According to r2SCAN, HfZn2Ge2 in Cmcm has a nearest neighbours (Zn–Ge) of 2.63 Å, a nearest neighbours (Ge–Ge) of 2.68 Å and a nearest neighbours (Hf–Ge) of 2.78 Å.

According to r2SCAN, orthorhombic SrIrIn in #62 has a plasma frequency of 3.62 eV, a rms Fermi velocity of 5.44 ×10⁵ m/s, a resistivity times mean free path of 21.7 ×10⁻¹⁶ Ω m², a lowest plasma frequency of 3.36 eV, a highest plasma frequency of 4.07 eV and a resistivity times mean free path along best axis of 16.8 ×10⁻¹⁶ Ω m².

According to r2SCAN, orthorhombic KSr4(BO3)3 in #40 has a nearest neighbours (B–O) of 1.36 Å, a nearest neighbours (Sr–O) of 2.51 Å and a nearest neighbours (K–O) of 2.85 Å.

At the r2SCAN level, monoclinic Cu13SnVAs2S16 in #9 shows an energy above hull of 19 meV/atom, a cohesive energy of 3.80 eV/atom, a density of 4.63 g/cm³ and a formation energy with spin-orbit coupling of -0.420 eV/atom.

According to r2SCAN+rVV10, Sr3Sc2ZrAs6 in C2/m has a field gradient Vzz (Sc) of -0.16 ×10²¹ V/m², a field gradient's asymmetry (Sc) of 0.08, a quadrupole coupling size (Sc) of 0.873 MHz, a highest NQR line (Sc) of 0.187 MHz and a field gradient Vzz (Zr) of 0.02 ×10²¹ V/m².

At the r2SCAN+rVV10 level, rhombohedral Bi2MgTe4 in #166 shows a volume of 33.0 Å³ per atom.

According to r2SCAN, orthorhombic Sc2PdS in #63 has a wavelength (dip in reflectance) of 520 nm and a reflectance (dip in reflectance) of 31 %.

At the r2SCAN level, Rh4PdIn5 in P4/mmm shows an elastic constant (C11) of 223 GPa, an elastic constant (C12) of 118 GPa, an elastic constant (C13) of 152 GPa, an elastic constant (C33) of 181 GPa, an elastic constant (C44) of 80.3 GPa and an elastic constant (C66) of 73.3 GPa.

According to r2SCAN, La12GaSi5 in Immm has a bulk modulus of 43 GPa.

According to r2SCAN, monoclinic NaBrO4·H2O in #15 has a hole mass (along b) of 3.7 m_e and a hole mass (at 18° from the normal to the bc plane) of 42 m_e.

According to r2SCAN, orthorhombic Ba2Mg3Zn6 in #65 has a width of hyperbolic range of 0.00 eV and a mean interband ε2 from 800 to 2500 nm of 42.

At the HSE06 level, AmCd3P3 in P63/mmc shows a calculated band gap of 0.00 eV.

According to r2SCAN+rVV10, tetragonal Ba2La2Bi2P in #139 has a quadrupole coupling size (La) of 145 MHz, a highest NQR line (La) of 30.8 MHz, a field gradient Vzz (Bi) of -19.9 ×10²¹ V/m², a field gradient's asymmetry (Bi) of 0.00, a quadrupole coupling size (Bi) of 203 MHz and a highest NQR line (Bi) of 33.9 MHz.

According to r2SCAN with spin–orbit coupling, rhombohedral Sc3Ni8Ir in #160 has a magnetic anisotropy constant of 1.69 MJ/m³, a magnetic anisotropy energy of 0.18 meV per magnetic atom and a spin magnetisation of 0.20 T.

According to r2SCAN, V2Ni in Fmmm has an interband ε2 (3 eV) of 25 and an interband ε2 (5 eV) of 9.8.

According to r2SCAN, monoclinic Y2Zr3Sn4 in #14 has an energy of formation of -0.77 eV per atom.